Simulation summary

The (11-20) facet of BaHfP$_2$ (space group R-3m) (7.8 Å film) was studied in GGA-PBEsol, where its valence band maximum below the vacuum level equals 3.39 eV.
Within r²SCAN, a 2D slab of Sn$_2$GeS$_2$Se$_4$ is found to have a valence band maximum below the vacuum level of 6.25 eV.
Within r2SCAN+rVV10, the (111) facet of vacancy-ordered double perovskite K$_2$TiCl$_6$ (space group Fm-3m) (11.2 Å film) is found to have a valence band maximum below the vacuum level of 7.06 eV.
The (11-20) surface of Mn2SnF6 (space group P-31m) (8.3 Å film) was studied in r²SCAN, where its valence band maximum below the vacuum level equals 5.27 eV.
Within GGA-PBEsol, the (110) facet of CsSnSb (space group C2/m) (8.4 Å film) is found to have a valence band maximum below the vacuum level of 3.58 eV.
Within r2SCAN+D3(BJ), a sheet of ScSeCl (space group Pmmn) (2 layers) is found to have a valence band maximum below the vacuum level of 6.35 eV.
Within HSE12, the (010) surface of Li3AlGa2O6 (space group Cm) (9.2 Å film) is found to have a valence band maximum below the vacuum level of 7.37 eV.
Within HISS, the (010) facet of Ba$_3$Sc$_2$Bi$_4$ (space group C2/m) (9.9 Å film) is found to have a valence band maximum below the vacuum level of 3.77 eV.
Within HSE12, the (100) facet of Sr$_2$Cu$_2$CoO$_2$S$_2$ (space group I4/mmm) (5.7 Å film) (remark: doubtful) is found to have a valence band maximum below the vacuum level of 4.16 eV.
A (100) film of CaAl2Te4 (about 12 Å thick (on the ordered crystal's own axes), with Se for the outermost Te) was studied in MS-B86bl, where its valence band maximum below the vacuum level equals 5.78 eV.
The (100) facet of AgCuAl$_2$Te$_4$ (space group I-42m) (6.1 Å film) was studied in N12, where its valence band maximum below the vacuum level equals 4.81 eV.
Within GGA-PBEsol, the (11-20) facet of SrMg$_2$As$_2$ (space group P-3m1) (13.2 Å film) is found to have a valence band maximum below the vacuum level of 4.27 eV.
Within HSEsol, a sheet of Hf3S4Se2 (space group P31m) (4 layers) (remark: doubtful) is found to have a valence band maximum below the vacuum level of 6.43 eV.
Within HSE, the (11-20) facet of KTaO$_3$ (space group R-3) (10.9 Å film) is found to have a valence band maximum below the vacuum level of 7.42 eV.
The (001) facet of RbInPo (space group Cmcm) (8.3 Å film) was studied in HSE, where its valence band maximum below the vacuum level equals 3.73 eV.
Within HSEsol, a thin film exposing the (110) face of LaCN$_2$F (about 13 Å thick (on the ordered crystal's own axes)) is found to have a valence band maximum below the vacuum level of 6.06 eV.